Calculated properties

SnO (space group P4/nmm), litharge structure, in tension along [001], other stresses relaxed / r2SCAN+rVV10 (remark: not checked against measurements) / engineering tensile strain at the peak stress: 13.8 %
RuCl₂(CO)₃(ads) → RuCl₂(CO)₂(ads) + CO(ads) on the Al-terminated (100) surface of RuAl at a C₂H₅ precoverage of 3.7 nm⁻², cell cross-section 1.07 nm^2 / optB88-vdW//rev-vdW-DF2 (remark: the same calculation in rev-vdW-DF2 missed its lab check on clean surfaces' barriers) / energy of the transition state relative to the gas-phase reactant: -2.70 eV
polar orthorhombic (Pca21) Hf0.5Zr0.5O2 with uncompensated vacancies on 1.56% of the O sites, clamped to the polar phase's (111) plane at 0% biaxial strain, in its own lowest orientation, one quasi-random Hf16Zr16O63 cell / DFT (PBEsol) (remark: not checked against measurements) / shortest edge of the pseudocubic cell: 5.037 Å / middle edge of the pseudocubic cell: 5.048 Å / longest edge of the pseudocubic cell: 5.240 Å
RuO₂ (space group P4₂/mnm), chlorine in an interstitial position (Clᵢ), lowest-energy site, Cl kicks out O and occupies its site, Cl coordinated by 3 Ru and 8 O, host O displaced off-lattice / r2SCAN meta-GGA (remark: run without spin, though r2SCAN would give the crystal moments) / shortest Cl-Ru distance: 2.20 Å / shortest Cl-O distance: 2.71 Å / distance of Cl from the nearest ideal O site (a vacated one): 0.00 Å
bond-breaking step RuF₅* → RuF₄* + F* on hydrogen-precovered ruthenium (0001), 11.8 H nm⁻², cell cross-section 1.02 nm^2 / rev-vdW-DF2 (remark: this method missed its lab check on clean surfaces' barriers) / activation barrier from the adsorbed reactant: 0.40 eV / energy of the transition state relative to the gas-phase reactant: -2.71 eV / energy of the transition state less that on the clean surface, both relative to the gas: 1.43 eV
hexagonal La₂O₃ (space group P3̄m1), complex formed by germanium incorporated on the lanthanum sublattice and aluminum incorporated on the lanthanum sublattice (Ge_La–Al_La), charge 0, spin 1/2, about C1 symmetry, nucleus: O with 1 Ge at 1.83 Å, 1 Al at 1.86 Å and 2 La at 2.63 to 2.64 Å, 1.83 Å from the atom with the most spin / r2SCAN on HSE06 geometries (remark: this charge is never the stable one) / quadrupole coupling eQVzz/h of ¹⁷O: -4.80 MHz / net spin on the atom (in its Voronoi cell): 0.077 electrons
interstitial H near the interface of amorphous La2O3 on amorphous HfO2, 2.6 Å into the amorphous HfO2 from interface 1, bonded to 1 O at charge +1, bonded to 1 Hf + 2 La at charge -1 / r2SCAN meta-GGA (remark: one site in one model; not converged with the cell's size; its depth differs with its charge; the same calculation in HSE06 missed its lab check) / transition level above valence band of amorphous La2O3 (+1/-1): 2.14 eV
O vacancy near the SiO₂/Si₀.₇₅Ge₀.₂₅(001) interface, Si₀.₇₅Ge₀.₂₅ coherently strained to Si, 0.9 Å into the Si0.75Ge0.25 from interface 1, total charge 0, reaction: Si-Si + HCl → Si-Cl + H-Si / r2SCAN+rVV10 + transition-state theory with a kT/h prefactor (remark: one path at one site in one model; an end point may not be fully relaxed; more than one step, with one saddle converged; not checked against measurements) / log10 of the zero-point-corrected forward rate per second (at 125 °C): 7.6 / log10 of the zero-point-corrected forward rate per second (at 400 °C): 10.0 / log10 of the zero-point-corrected reverse rate per second (at 125 °C): -6.8 / log10 of the zero-point-corrected reverse rate per second (at 400 °C): 1.5